First-principles data

Task: estimate the r2SCAN meta-GGA result for InLiO (P4/mmm).
Answer: density of states within about 0.2 eV of the Fermi energy 0.127 states/eV per atom

Task: estimate the MS2 result for Si<sub>5</sub>CGe<sub>4</sub> (R3m, no. 160) (+2% uniaxial deformation along [0001], cell otherwise fixed).
Answer: density of states within about 0.2 eV of the Fermi energy 0.040 states/eV per atom

Q: What does optB88-vdW give for LiAg2 (P-3m1)?
A: The density of states within about 0.2 eV of the Fermi energy is 0.295 states/eV per atom, the Fermi velocity averaged over the Fermi surface is 11.30 10⁵ m/s, the VRH shear modulus G is 21.05 GPa, the E<sub>VRH</sub> is 56.57 GPa, the elastic stiffness constant C<sub>11</sub> is 107.7 GPa and the elastic stiffness constant C<sub>12</sub> is 53.17 GPa.

Q: What does DFT (PBE) give for Hf2Zr2TiN5 (I4mm) (+2.4% shear strain between [001] and [110])?
A: The density of states within about 0.2 eV of the Fermi energy is 0.349 states/eV per atom.

Q: What does DFT (PBEsol) give for W<sub>2</sub>MoSi<sub>6</sub> (C2/m, no. 12) ((001) in-plane biaxial strain of +0.75%)?
A: The density of states within about 0.2 eV of the Fermi energy is 0.092 states/eV per atom, the strain energy per atom is 2.445 meV/atom and the average in-plane stress (tensile positive) is 3.902 GPa.

Q: What does LAK give for Mo3Fe3Al2C2 (P-4m2) (at 4 GPa)?
A: The density of states within about 0.2 eV of the Fermi energy is 0.559 states/eV per atom, the degree of spin polarisation around E<sub>F</sub> is -35.25 % and the maximum local spin moment is 2.640 Bohr magnetons.

Task: estimate the revPBE result for WMoCoB<sub>2</sub> (Cmmm, no. 65).
Answer: density of states within about 0.2 eV of the Fermi energy 0.661 states/eV per atom

Task: estimate the DFT (PBE) result for WTiO<sub>4</sub> (Cmmm, no. 65) (ε<sub>biax</sub> = +3% in the (010) plane, all other strains zero).
Answer: density of states within about 0.2 eV of the Fermi energy 0.710 states/eV per atom

Q: What does DFT (PBE) give for Mn<sub>6</sub>PbGaC<sub>2</sub> (P4/mmm, no. 123)?
A: The density of states within about 0.2 eV of the Fermi energy is 0.773 states/eV per atom, the degree of spin polarisation around E<sub>F</sub> is -42.76 % and the maximum local spin moment is 2.448 Bohr magnetons.

Q: What does DFT (PBEsol) give for TaVS5 (Pm) (at 3 GPa)?
A: The density of states within about 0.2 eV of the Fermi energy is 0.442 states/eV per atom.

Q: What does DFT (PBEsol) give for CSi<sub>7</sub> (Amm2, no. 38)?
A: The density of states within about 0.2 eV of the Fermi energy is 0.110 states/eV per atom, the VRH shear modulus G is 62.12 GPa, the E<sub>VRH</sub> is 155.0 GPa, the isotropic Poisson ratio (VRH) is 0.247, the Vickers hardness H<sub>V</sub> from an empirical formula is 9.380 GPa and the aggregate compressional wave velocity V<sub>P</sub> is 8.598 km s⁻¹.

Q: What does DFT (PBEsol) give for ordered Ta<sub>0.25</sub>Nb<sub>0.75</sub>N (P-6m2, no. 187) (+1.5% uniaxial deformation along [0001], cell otherwise fixed)?
A: The density of states within about 0.2 eV of the Fermi energy is 0.081 states/eV per atom, the strain energy per atom is 5.626 meV/atom and the uniaxial stress (+ tensile, − compressive) is 11.80 GPa.

Task: estimate the DFT (PBEsol) result for B2 AlIr (Pm-3m, no. 221) (remark: doubtful).
Answer: density of states within about 0.2 eV of the Fermi energy 0.255 states/eV per atom and Fermi velocity averaged over the Fermi surface 3.488 10⁵ m/s

Task: estimate the WC result for SnTiC2 (R-3m) (at 3 GPa).
Answer: density of states within about 0.2 eV of the Fermi energy 0.208 states/eV per atom and Fermi velocity averaged over the Fermi surface 5.135 10⁵ m/s

Q: What does r2SCAN meta-GGA give for CaHgH3F (Amm2)?
A: The density of states within about 0.2 eV of the Fermi energy is 0.116 states/eV per atom.

Task: estimate the DFT-LDA result for Ti2NbAl5 (Pmm2) (-3% biaxial strain in the (100) plane, other dimensions held).
Answer: density of states within about 0.2 eV of the Fermi energy 0.465 states/eV per atom

Task: estimate the PBE+D3(BJ) result for NbWSSe3 (P3m1) (-1% biaxial strain in the (0001) plane).
Answer: density of states within about 0.2 eV of the Fermi energy 0.485 states/eV per atom, strain energy per atom 3.127 meV/atom and average in-plane stress (tensile positive) -2.338 GPa

Task: estimate the DFT (PBE) result for NaBiTe<sub>2</sub> (P4/mmm, no. 123) (remark: doubtful).
Answer: density of states within about 0.2 eV of the Fermi energy 0.261 states/eV per atom

Task: estimate the DFT (PBE) result for a two-dimensional structure of WNbS<sub>2</sub>Te<sub>2</sub>.
Answer: density of states within about 0.2 eV of the Fermi energy 0.616 states/eV per atom

Task: estimate the revPBE result for TiVGe<sub>2</sub>Si<sub>2</sub> (C2, no. 5).
Answer: density of states within about 0.2 eV of the Fermi energy 0.352 states/eV per atom

Q: What does r2SCAN meta-GGA give for Ni<sub>3</sub>Ag<sub>3</sub>Al<sub>2</sub> (Pmm2, no. 25) ((001) in-plane biaxial strain of +2%)?
A: The density of states within about 0.2 eV of the Fermi energy is 0.544 states/eV per atom.

Q: What does DFT (PBE) give for AgCoO<sub>2</sub> (silver cobalt oxide) (P4/mmm, no. 123) (at a pressure of 4 GPa) (remark: not the ground state)?
A: The density of states within about 0.2 eV of the Fermi energy is 0.983 states/eV per atom, the Fermi velocity averaged over the Fermi surface is 2.412 10⁵ m/s, the degree of spin polarisation around E<sub>F</sub> is -64.35 % and the maximum local spin moment is 2.589 Bohr magnetons.

Q: What does DFT (PBEsol) give for ordered Zr<sub>0.5</sub>Ti<sub>0.5</sub>Si<sub>2</sub> (Amm2, no. 38) (ε<sub>biax</sub> = +3% in the (001) plane, all other strains zero)?
A: The density of states within about 0.2 eV of the Fermi energy is 0.276 states/eV per atom, the strain energy per atom is 29.60 meV/atom and the average in-plane stress (tensile positive) is 9.802 GPa.

Task: estimate the DFT-LDA result for MgHg<sub>2</sub>PAs (P3m1, no. 156).
Answer: density of states within about 0.2 eV of the Fermi energy 0.245 states/eV per atom, VRH shear modulus G 15.80 GPa, E<sub>VRH</sub> 44.15 GPa, elastic stiffness constant C<sub>11</sub> 94.65 GPa, elastic stiffness constant C<sub>12</sub> 79.29 GPa and elastic stiffness constant C<sub>13</sub> 48.02 GPa